Sc2TeSe3 (P1), -1.5% biaxial strain in the (010) plane by r2SCAN => wavenumber of the lowest-lying optical phonon at the Brillouin zone centre (negative if imaginary) 52.75 cm-1
sinoite (Si2N2O), [001]–[100] shear strain: +1.12% by PBEsol => wavenumber of the lowest-lying optical phonon at the Brillouin zone centre (negative if imaginary) 177.8 cm-1, ε_∞ (isotropic average) 3.405, orientationally averaged refractive index in the long-wavelength limit 1.845 [lab value: unstrained Si2N2O (sinoite, Cmc21): refractive index = 1.855 (at 589 nm, middle principal value)]
Mg4SSe3 (R3m, rhombohedral) by r2SCAN => wavenumber of the lowest-lying optical phonon at the Brillouin zone centre (negative if imaginary) 44.70 cm-1, Tr(κ_L)/3 at 300 K 16.92 W/(m·K), phonon thermal conductivity perpendicular to the c-axis at 300 K 19.37 W/(m·K), average κ_L at 300 K (isotopically pure) 18.28 W/(m·K)
rocksaline MoMgN2, under biaxial strain of +2.4% in the (11-20) plane, other dimensions fixed by PET-OMat-S (machine-learned potential) => wavenumber of the lowest-lying optical phonon at the Brillouin zone centre (negative if imaginary) 101.9 cm-1
PtSSe (C2/m, monoclinic), (100) plane strained biaxially by +2.4% by optPBE-vdW => wavenumber of the lowest-lying optical phonon at the Brillouin zone centre (negative if imaginary) 91.62 cm-1
SrGe4O9 (C2, monoclinic) by PBEsol => wavenumber of the lowest-lying optical phonon at the Brillouin zone centre (negative if imaginary) 66.20 cm-1, ε_∞ (isotropic average) 3.555, orientationally averaged refractive index in the long-wavelength limit 1.885
PbTe (P6_3/mmc, hexagonal), under uniaxial strain of +1.6% in the [11-20] direction by GFN1-xTB (tight binding) => wavenumber of the lowest-lying optical phonon at the Brillouin zone centre (negative if imaginary) 57.06 cm-1
TiMgO3 (Cmcm, orthorhombic) by HSE06 => wavenumber of the lowest-lying optical phonon at the Brillouin zone centre (negative if imaginary) -96.71 cm-1
Al6GaP4As3 (R3m, rhombohedral), under biaxial strain of +2% in the (11-20) plane, other dimensions fixed by r2SCAN => wavenumber of the lowest-lying optical phonon at the Brillouin zone centre (negative if imaginary) 47.59 cm-1
AgAl2S3I (Cm), on the lattice of AgGa2S3I by MACE-MPA-0+D3(BJ) (machine-learned potential) => wavenumber of the lowest-lying optical phonon at the Brillouin zone centre (negative if imaginary) 28.25 cm-1
Al4FeMn3 (P4/mmm, tetragonal) by SevenNet-0 (machine-learned potential) => wavenumber of the lowest-lying optical phonon at the Brillouin zone centre (negative if imaginary) 105.5 cm-1
Ga3In3Lu2N8 (P3m1, trigonal) by PET-MAD-S 1.6 (machine-learned potential) => wavenumber of the lowest-lying optical phonon at the Brillouin zone centre (negative if imaginary) 31.51 cm-1
In3ScSe6 (R3, rhombohedral) by PBEsol => wavenumber of the lowest-lying optical phonon at the Brillouin zone centre (negative if imaginary) 51.15 cm-1
Mn3Nb2Ti (P4/mmm, tetragonal), under uniaxial strain of +1% in the [100] direction by r2SCAN => wavenumber of the lowest-lying optical phonon at the Brillouin zone centre (negative if imaginary) 98.02 cm-1
Sr4SSe3 (P4/mmm, tetragonal) by r2SCAN => wavenumber of the lowest-lying optical phonon at the Brillouin zone centre (negative if imaginary) 52.26 cm-1
Be2HgZnTe4 (Cm) by HSE06 => wavenumber of the lowest-lying optical phonon at the Brillouin zone centre (negative if imaginary) 30.64 cm-1
Al3Ru3W2 (P-6m2, hexagonal) by PET-OMat-S (machine-learned potential) => wavenumber of the lowest-lying optical phonon at the Brillouin zone centre (negative if imaginary) 69.12 cm-1
GaV (Cmcm, orthorhombic), (001) plane strained biaxially by +1.5% by r2SCAN => wavenumber of the lowest-lying optical phonon at the Brillouin zone centre (negative if imaginary) -52.57 cm-1
Ga2GeS (R-3m, rhombohedral) by LDA => wavenumber of the lowest-lying optical phonon at the Brillouin zone centre (negative if imaginary) 104.5 cm-1
ZrLi2Na2O4 (C2/m, monoclinic) by r2SCAN => wavenumber of the lowest-lying optical phonon at the Brillouin zone centre (negative if imaginary) 152.8 cm-1, ε_∞ (isotropic average) 3.073, orientationally averaged refractive index in the long-wavelength limit 1.753
SrCaAg2Au2Si4 (C222) by PBEsol => wavenumber of the lowest-lying optical phonon at the Brillouin zone centre (negative if imaginary) 66.33 cm-1
Sr5MgS6 (C2/m), +1.2% uniaxial strain along [010] by PET-OMat-S (machine-learned potential) => wavenumber of the lowest-lying optical phonon at the Brillouin zone centre (negative if imaginary) 69.05 cm-1
SiGe (Imm2, orthorhombic), under biaxial strain of -2.4% in the (001) plane, other dimensions fixed by PBEsol => wavenumber of the lowest-lying optical phonon at the Brillouin zone centre (negative if imaginary) 86.17 cm-1
MgNdCo2P2 (P-3m1) by SevenNet-l3i5 (machine-learned potential) => wavenumber of the lowest-lying optical phonon at the Brillouin zone centre (negative if imaginary) 94.75 cm-1